{"compound": "GaSbTe glass (atomic ratio Ga:Sb:Te = 23:30:47)", "method": "r2SCAN+rVV10", "remark": "a learned potential made the glass; this method failed its lab check; its conductivities tend to be low", "Allen–Feldman thermal conductivity κ_AF at T = 600 K [W/(m·K)]": 0.150}
{"compound": "La₁₈.₂Zr₁₄.₅Hf₃.₆O₆₃.₆ glass", "method": "r2SCAN+rVV10", "remark": "a learned potential made the glass; this method failed its lab check; its conductivities tend to be low", "Allen–Feldman thermal conductivity κ_AF at T = 600 K [W/(m·K)]": 0.908}